When interstitial H in MgIrGa3 (Pm-3m) is calculated with r²SCAN, the binding energy for single-H insertion is 0.13 eV, the ΔV_rel(H_i) is 15.6 Å³ and the change in total cell magnetisation on addition of one hydrogen atom is 0.00 μ_B.
When rhombohedral AlNaS₂ (R3̄m) is calculated with HSE06, the computed E_gap is 3.56 eV.